Simulation summary

When AgSbSn2 (space group P4/mmm) is calculated with PBEsol, the mean density of states in a window of roughly ±0.2 eV centred on EF is 0.530 states/eV per atom and the avg. Fermi velocity vF is 9.286 10⁵ m/s.

We ran r2SCAN on Zn4SSe3 (space group I-42m) (+2% uniaxial strain along [001], other dimensions held) and found that its mean NN distance is 2.402 Å, its minimum first-shell coordination distance d_min of Se is 2.461 Å and its longest Se–X distance (X = first-shell neighbor) is 2.472 Å.

When CuBC4N4 (space group P-43m) (-2.4% biaxial strain in the (001) plane, other dimensions held) is calculated with r2SCAN+D4 (remark: without LO-TO splitting), the highest Γ-point phonon frequency is 2361 1/cm.

When Ca2Ag (space group I4/mcm) is calculated with r2SCAN (remark: without LO-TO splitting), the highest Γ-point phonon frequency is 179 1/cm.